{"compound": "amorphous SnO2 network", "system": "one Kr atom, static geometry at the minimum-energy site of one simulation cell, centre 2.69 Å from the closest atom of the guest-free glass, closest contact Kr···O = 2.83 Å", "method": "r²SCAN+rVV10", "remark": "a learned potential made the glass", "Bader atomic charge Q(Kr) [e]": 0.01, "largest shift in position of a host atom [Å]": 0.16, "ΔE_strain of the amorphous host [eV]": 0.15}